Computed values

Compound, Space group, Method, Result
Ca2AgZn4Ge3, P-4m2, LDA, mean density of states in a window of roughly ±0.4 eV centred on EF 0.267 states/eV per atom
BaSrAgBi, "F-43m, no. 216", PET-OMat-S (machine-learned potential), bulk modulus 28 GPa